Calculations on a Ga atom (bonded to 4 O; 2.61 Å from the defect) at interstitial H (charge -1; as H on metal; nearest metals In at 1.8 Å, Ga at 2.1 Å, Ga at 2.6 Å, Ga at 2.8 Å and Ga at 2.8 Å) in melt-quenched amorphous InGaZnO4 (quench rate 3 K/ps) with r2SCAN meta-GGA (remark: not checked against measurements; a learned potential made the glass; usually not the lowest form at this charge; includes a lasting rearrangement of the glass; without the cell's charged background, about 0.2 eV higher per unit of positive charge; with the core hole its sign may differ) yield a Ga 1s BE shift (initial state only) vs. mean Ga BE of the defect-free film of -0.05 eV and a Ga 1s binding energy shift without final-state effects, relative to the same atom in the absence of the defect of -0.18 eV.